First-principles data

## monoclinic HfO₂(-111) hydroxylated to 2.3 bridged and 2.3 terminal OH groups/nm², C atom (in C3H9Si; bonded to 3 H and Si; one of 3 alike) of reacted SiMe3F (split into C3H9Si (on O) and F (on Hf)), surface coverage 0.76 nm⁻²
HSE06 ΔSCF on r²SCAN+rVV10 geometries results
remark: its lab check passed, but had no case like this; other products may be lower
C 1s binding energy (referenced to the vacuum level of the adsorbate-free surface, calibrated to one measured line): 289.84 eV